First-principles data

crystal & space group & case & theory & remark & result \\
\hline
theta-Al$_{2}$O$_{3}$ & C2/m & Hf-vacancy pair (Hf$_{\mathrm{Al}}$–Va$_{\mathrm{Al}}$), charge -1, spin 1/2, on the Al site with 4 O at a mean 1.77 Å and the Al site with 6 O at a mean 1.93 Å, about Cs symmetry, nucleus: Al with 6 O at 1.80 to 2.08 Å, part of the defect, 6.32 Å from the atom with the most spin & PBEsol on HSE06 geometries & - & ²⁷Al quadrupolar coupling constant -10.6 MHz; net spin within the atom's Voronoi cell 0.000 electrons \\
silicon (100) (clean p(2×2) buckled-dimer starting surface, added fluorine coverage 13.5 nm⁻²) & - & one impact of a neutral 25 eV Ar atom, incident along the normal, aimed at a point 0.1 Å from the highest atom, which is F, on a line that passes 0.10 Å from F 1.0 Å above the top and 1.01 Å from Si 0.2 Å below the top, slab at 0 K, at the moment of the greatest force on the projectile & RPBE on r2SCAN geometries & not checked against measurements; one trajectory, not a mean & E$_{pot}$ relative to the resting slab plus the isolated projectile 9.82 eV \\
pristine Pt(111) & - & surface Pt atom (bonded to 9 Pt, and to C and O of the adsorbate; 0.4 Å above the adsorbate-free surface's top heavy atom) beside the adsorbed product of the step OMe* → O* + CH3* (earlier: OMe is adsorbed alone), 0.94 nm⁻² coverage & r2SCAN+rVV10 & the program warned about the relaxation's electronic state; the product may have lower forms & smallest bonded Pt–Pt distance 2.67 Å; longest Pt–Pt bond length 3.11 Å; surface–adsorbate Pt–C bond length 2.06 Å; surface–adsorbate Pt–O bond length 2.07 Å \\
bare β-Ga2O3(010) & - & surface O atom (bonded to 2 Ga, and to Si of the adsorbate; 0.1 Å above the adsorbate-free surface's top heavy atom; O-Ga 1.90 to 2.23 Å, O-adsorbate Si 1.63 Å) beside reacted SiH(NMe2)3 (split into C4H12N2Si (on Ga and O), H (on Ga) and C2H6N (on Ga)), coverage 0.73 per nm² & r2SCAN on r2SCAN+rVV10 geometries & the surface is metastable, as it has a lower form; other products may be lower & Bader effective charge of oxygen in the ground state -1.49 e; QTAIM charge of O in the presence of the core hole, including the hole's charge -0.89 e \\
O vacancy near the interface of SiO$_{2}$ on the polar faces of GaN & - & depth 1.2 Å in a-SiO$_{2}$ from interface 1 with the Ga face (0001) of GaN & HISS & one site in one model; a metastable level in HSE06; the same calculation in HSE06 missed its lab check & (+2/+1) charge transition level above the VBM of GaN 3.07 eV; (+1/0) charge transition level above the VBM of GaN 2.73 eV \\
zinc-blende GaSb & F$\bar{4}$3m & Ga-site Ba (Ba$_{\mathrm{Ga}}$) & r2SCAN+rVV10 with HSE06 band edges & an unsure finite-size correction; not converged with the cell's size; a charge may not be stable; unreliable, as a larger cell changes the relaxation energy greatly; this method missed its lab check on levels & reorganization energy for electron capture by the q = 0 defect 0.31 eV; mean energy of the phonons coupled to electron capture by a center of charge 0 14 meV \\
indium aluminum phosphide InAl$_{3}$P$_{4}$ & P$\bar{4}$3m & Ta at an interstitial site (Ta$_{\mathrm{i}}$), ordered compound, μ$_{i}$ set to the pure elements & HSE06 & a lower state may be missing; a hybrid suits this metal reservoir poorly; not checked against measurements & formation energy (E$_{F}$ = E$_{g}$/2) 3.52 eV; most stable charge state with the Fermi level at midgap 2 e; formation energy in the +4 charge state with the Fermi level at the valence band maximum 0.80 eV; formation energy in the +2 charge state with the Fermi level at the valence band maximum 1.11 eV; formation energy in the +1 charge state with the Fermi level at the valence band maximum 2.38 eV; formation energy in the 0 charge state with the Fermi level at the valence band maximum 4.20 eV \\
reaction Si$_{3}$H$_{8}$* → SiH$_{3}$SiH$_{2}$* + SiH$_{3}$* on Si-terminated NbSi$_{2}$(10$\bar{1}$2) precovered with 7.8 CH$_{3}$O per nm² & - & surface cell area 1.53 nm² & harmonic transition-state theory on optB88-vdW//rev-vdW-DF2 & the same calculation in rev-vdW-DF2 missed its lab check on clean surfaces' barriers; the surface itself rearranges; only an estimate, as no saddle converged & log₁₀ of the reaction probability per gas-surface collision at 300 °C, without blocking by the layer -20.6 \\
H-covered (000$\bar{1}$) surface of GaN & - & reaction GeH4(g) + H* → GeH3* + H2(g) (exchange with a surface group; the molecule's Ge atom gives one of its own H atoms to the leaving group, and takes the surface's) at a surface N atom, 3/4 ML H, 1.05 nm² supercell & transition-state theory on r2SCAN+rVV10 & not checked against measurements; a lower path may exist & log10 of the rate in s⁻¹ per unoccupied site for gas-phase reactant at 1 Torr crossing the barrier at 700 °C -5.5; log10 of the rate in s⁻¹ per unoccupied site for gas-phase reactant at 1 Torr crossing the barrier at 900 °C -3.2; log10 of the rate in s⁻¹ per unoccupied site for gas-phase reactant at 1 Torr crossing the barrier at 1100 °C -1.5; log k (base 10, s⁻¹) relative to an intermediate as the starting state, T = 700 °C -0.6; log k (base 10, s⁻¹) relative to an intermediate as the starting state, T = 900 °C 2.0; log k (base 10, s⁻¹) relative to an intermediate as the starting state, T = 1100 °C 3.8 \\
O vacancy near the interface of orthorhombic HfO$_{2}$(100) on amorphous SiO$_{2}$ & - & 0.6 Å into the amorphous SiO2 from interface 1, total charge +1, reaction: H in the O vacancy → the vacancy + H on a nearby anion & r2SCAN & one path at one site in one model; not checked against measurements & barrier for the forward reaction 2.39 eV; E$_{a}$,rev 0.44 eV; ΔE$_{rxn}$ 1.95 eV \\
Al$_{2}$SbAs & P$\bar{4}$m2 & As-site C (C$_{\mathrm{As}}$), atomically ordered alloy & r2SCAN+rVV10 with HSE06 band edges + a hydrogenic model with r2SCAN's band mass & spin-orbit coupling matters here, and is left out; this method missed its lab check & trap level E$_{t}$ − E$_{v}$ (0/1-) 0.05 eV; trap depth E$_{c}$ − E$_{t}$ (0/1-) 1.28 eV \\
the reaction H2O* → OH* + H* on Rh(211) precovered with 1.7 (Cp) per nm² & - & 1.78 nm² cell & r2SCAN+rVV10//rev-vdW-DF2 & the same calculation in rev-vdW-DF2 missed its lab check on clean surfaces' barriers; the search may have missed a lower arrangement of the layer; the slab's lower magnetic state isn't used & transition-state energy relative to the adsorbed reactant 0.75 eV; reverse activation energy relative to the separately adsorbed products 1.36 eV \\
amorphous InZnO_x (In/Zn = 1/3) & - & O atom (bonded to 1 In and 2 Zn; to 1 In and 3 Zn without the defect; 3.05 Å from the defect) at an O vacancy (charge 0; the missing O was bonded to 1 In and 3 Zn; nearest metals Zn at 1.5 Å, Zn at 1.5 Å, In at 2.1 Å, Zn at 2.5 Å and Zn at 3.0 Å) & HSE06 on r2SCAN geometries & such values missed their lab check; a learned potential made the glass; it may ionize in a larger cell & ¹⁷O quadrupole coupling constant (C_Q) 3.72 MHz \\
gaseous SbO2F & - & name: fluorodioxoantimony & G0W0@ωB97X-D3(BJ)//ωB97X-D3(BJ) & not checked against measurements & electron binding energy of occupied level 8, numbered downward from the highest with degenerate levels taken together 29.6 eV; electron binding energy of occupied level 9, numbered downward from the highest with degenerate levels taken together 37.3 eV \\
amorphous indium gallium zinc oxide with an atomic ratio of In:Ga:Zn = 2:1:3 & - & Zn atom (bonded to 4 O at 1.88 to 2.09 Å), quenched structure 4, no defects & r2SCAN & such values missed their lab check; a learned potential made the glass & zinc-67 quadrupolar coupling C_Q -22.6 MHz; quadrupolar asymmetry parameter η$_{Q}$ 0.49 \\
rhodium silicide RhSi & Pnma & free-standing (010) slab, 0.77 nm thick,, 5-atomic-layer-thick film & r2SCAN & magnetic here, unlike the bulk, perhaps spuriously & geometry-optimised interlayer separation (layers 1 and 2 from the top) 1.373 Å; geometry-optimised interlayer separation (layers 2 and 3 from the top) 1.582 Å; geometry-optimised interlayer separation (layers 3 and 4 from the top) 1.582 Å \\
reactant adduct in the vapor-phase protolysis step RhCl3F3 + HCl → RhCl4F2 + HF & - & 2S + 1 = 4 & ωB97X-D3(BJ) & - & bond length d_Cl–Cl of the additional intermolecular bond between the reactants 2.57 Å; additional inter-reactant Cl–Cl bond order (Mayer) 0.44; net charge of the first reactant fragment from Hirshfeld population analysis -0.08 e; net unpaired spin population on the atoms from the first reactant 2.36 \\
W & Im-3m & randomly placed Ti atoms on W sites, 12.0 per 100 lattice sites & LDA on PBEsol geometries & - & electronic density of states at the Fermi energy, N(E$_{F}$) 0.40 states/(eV atom) \\
Sb2Te3 & - & recoiling Te atom, tetradymite structure, bonded to 3 Sb, 140-atom cell at 0 K, at r2SCAN+rVV10's lattice, kicked about 3° off [11-20], 42° from pointing at a bonded neighbour, on a line that passes 0.2 Å from the Te atom 4.3 Å ahead, one trajectory after a recoil of 8.29 eV & r2SCAN & not checked against measurements & stored energy E$_{stored}$ of the displacement damage after structural relaxation 2.28 eV \\
unpassivated, adsorbate-free Ge(001) surface, 2×1 & - & reaction PH3(g) → PH2* + H* (dissociative adsorption; PH2 goes to the B atom and H to the Ge atom) at the two atoms of one dimer (bare Ge and bare B), 2.56 nm² surface cell & transition-state theory on RPBE//r2SCAN+rVV10 & r2SCAN+rVV10 missed its lab check on barriers & log10 of the rate in s⁻¹ per unoccupied site for gas-phase reactant at 1 Torr crossing the barrier at 400 °C 1.4; log10 of the rate in s⁻¹ per unoccupied site for gas-phase reactant at 1 Torr crossing the barrier at 500 °C 1.5; lg(k/s⁻¹), adsorbed state → TS, at 300 °C 6.6; lg(k/s⁻¹), adsorbed state → TS, at 400 °C 7.5; lg(k/s⁻¹), adsorbed state → TS, at 500 °C 8.3 \\
the aqueous half-reaction [CuF4(H2O)2]⁻ + e⁻ ⇌ [CuF4(H2O)]²⁻ + H2O & - & - & PBE0-D3(BJ)/SMD//B3LYP-D4 with 12 explicit outer waters & the method's mean absolute error on like measurements is 0.19 V & E⁰ vs. standard hydrogen electrode 2.45 V \\
unpassivated InAs(110) surface & - & etch step *In + *AsH2 + HBr(g) → *In-Br + AsH3(g) (HBr turning AsH2 into AsH3; once the site has reacted with 2 HBr), 1.57 nm² surface cell & HSE06-D3(BJ)//r2SCAN+rVV10 & not checked against measurements; a higher saddle may lie on the way; a lower path may exist; the saddle covers only a later part of the step & energy barrier from the adsorbed reactants to the transition state 0.57 eV; E(TS) − E(separated reactants) -0.05 eV \\
hydroxylated HfO$_{2}$($\bar{1}$11) of the monoclinic phase, with 2.3 terminal and 2.3 bridging OH groups per nm² & - & reaction O-H* + O-Mg(OH)* → (O)2Mg* + H2O (condensation; following O-H* + MgCp2 → O-Mg(C5H5)* + CpH and then O-Mg(C5H5)* + H2O → O-Mg(OH)* + CpH; the grafted Mg is bonded to two O and one OH of the surface), 1.31 nm² supercell & HSE06-D3(BJ)//r2SCAN+rVV10 & not checked against measurements & barrier height ΔE‡ 1.44 eV; ΔE‡_rev (adsorbed products → TS) 0.04 eV; overall E$_{a}$ (max. rise from any state to a later state, incl. desorption) 2.67 eV \\
monoclinic ZrO2 & P21/c & N on O's site next to Y on Zr's site, in its lowest form at each charge & HSE06 & the supercell may bias an open shell's anisotropy; its two charges lie on unlike sites or axes; not checked against measurements & CTL (+4/+3) referenced to the valence band edge, cell volume changed hydrostatically by -1.5% 0.849 eV; CTL (+4/+3) referenced to the valence band edge, cell volume changed hydrostatically by +1.5% 1.048 eV; (+4/+3) charge transition level above the VBM at -2% biaxial strain in the (001) plane 0.885 eV; (+4/+3) charge transition level above the VBM at +2% biaxial strain in the (001) plane 1.128 eV; ε(+4/+3) − E$_{VBM}$ under [100] uniaxial stress at -1% strain 0.929 eV; ε(+4/+3) − E$_{VBM}$ under [100] uniaxial stress at +1% strain 0.949 eV \\
reaction Cu(acac)2* + H* → Cu(acac)* + Hacac* on Al/Cu-terminated η2-CuAl(001) (axes b < c < a) & - & Hacac: acetylacetone (enol), acac: acetylacetonate & harmonic transition-state theory on optB88-vdW//rev-vdW-DF2 & the same calculation in rev-vdW-DF2 missed its lab check on barriers; the path's real top is probably higher; only an estimate, as no saddle converged & log10 of the forward rate constant in s⁻¹ at 200 °C, per site at unit coverages -4.7; log10 of the forward rate constant in s⁻¹ at 300 °C, per site at unit coverages -1.8; log10 of the forward rate constant in s⁻¹ at 400 °C, per site at unit coverages 0.3; log10 of the reverse rate coefficient in s⁻¹ per surface site at 300 °C, for unit coverages of the reacting species -4.9 \\
a single In adatom on bare NiSi(010), in the setting Pnma, whose b is the shortest axis & - & - & RPBE & the same calculation in r2SCAN+rVV10 missed its lab check on barriers; probably depends on the cell's size; the thin slab distorts; the surface is metastable, as it has a lower form & surface migration energy by the hopping mechanism, easiest direction 0.380 eV; hopping diffusion barrier along the second easiest direction 0.546 eV \\
vacant O site in amorphous In–Ga–Zn oxide (In:Ga:Zn = 2:3:1) & - & averaged over sites & HISS + transition-state theory with r2SCAN prefactors & a learned potential made the glass; not checked against measurements; leaves out hops that are too fast for the theory, which lowers the mean & log10(rate/s⁻¹) at T = 400 °C, vacancy migration by the lowest-barrier single hop, charge +2 7.6 \\
Mg-doped (11$\bar{2}$3)[1$\bar{1}$00] symmetric tilt grain boundary in hcp Ru & - & substitutional at Ru site, 1.21 solute atoms/nm² & PBEsol + Landauer transport & the same calculation in r2SCAN missed its lab check on pure metals' clean boundaries; may not be converged & added area-specific resistance vs. the undoped boundary 0.019 fΩ m²; area-normalized resistance 0.666 fΩ m²; mean probability of electron backscattering at the interface 53.5 %; G/A (Landauer) 0.8033 ×10¹⁵ S/m² \\
CoCl$_{2}$(10$\bar{1}$4) with a single CoCl$_{2}$ unit added & - & reaction Co(C2H5)2* → Co(C2H5)2(g) at the added Co atom (originally bonded to 4 Cl), 1.49 nm² surface cell & RPBE//r2SCAN+rVV10 & not checked against measurements; another spin state is close in energy; its electronic state is in doubt & energy change on desorption of the etch product 0.81 eV \\
intermetallic OsAl & Pm$\bar{3}$m & unsupported Ø 0.8 nm nanowire with [110] axial orientation, made, periodic Al$_{8}$Os$_{8}$ cell of 16 atoms, current parallel to the wire, at 300 K & PBEsol + non-self-consistent spin-orbit coupling on rescaled r2SCAN geometries & not checked against measurements; partly reconstructed from the ideal cut; functionals differ widely on its moments; its moments gain little, and may vanish with more k-points; run without spin, though it may be magnetic & ballistic conductance 4.83 G₀; Sharvin conductance per unit area 0.737 ×10¹⁵ S/m²; area-normalized ballistic conductance relative to bulk 0.589; electrical conductivity normalized to the bulk value for the same constant relaxation time 0.259 \\
reaction H2* → 2 H* on Si-terminated CoSi2(111) precovered with 10.8 H per nm² & - & surface cell area 1.12 nm² & harmonic transition-state theory on RPBE//rev-vdW-DF2 & - & log10 k$_{fwd}$ (s⁻¹) at 200 °C -0.7; log10 k$_{fwd}$ (s⁻¹) at 300 °C 1.1; log10 k$_{fwd}$ (s⁻¹) at 400 °C 2.4; log10 of the reverse rate coefficient in s⁻¹ per surface site at 300 °C, for unit coverages of the reacting species 1.2; log₁₀ of the reaction probability per gas-surface collision at 300 °C, without blocking by the layer -11.3 \\
Al$_{2}$O$_{3}$/As-terminated In$_{0.5}$Ga$_{0.5}$As(001) & - & added O atom (bonded to 1 H at 0.97 Å, 1 Al at 1.83 Å and 1 As at 2.00 Å; 0.2 Å into the In0.5Ga0.5As from the interface) at an As dangling bond (backed by one Al, one Ga and one In) with added OH (charge 0; 0.6 Å into the In0.5Ga0.5As from the interface) in a stack & r2SCAN ΔSCF on HSE06 geometries & atoms' shifts narrowly missed their lab check; one small model of the interface; the alloy is an ordered stand-in; includes this model's interface dipole & O 1s core-electron binding energy shift (ΔCEBE), zeroed at the interior average of the amorphous Al$_{2}$O$_{3}$ film without the defect 0.15 eV \\